Task: estimate the one-shot HSE06 on r2SCAN+rVV10 orbitals and geometries result for a free-standing Hf0.5Zr0.5O2 slab (parent phase: non-polar orthorhombic Pbcn, orientation: (110), cation layers: 4) (5.0 x 5.7 x 5.2 Å reference cell for hkl, interleaved Hf and Zr planes, top and bottom surfaces each with 2 H2O adsorbed per 39 Å² cell) (remark: not checked against measurements; sensitive to the arrangement of H; the k-mesh can miss a band edge).
Answer: depth of the bulk conduction band minimum below the mean vacuum level of the two faces 1.75 eV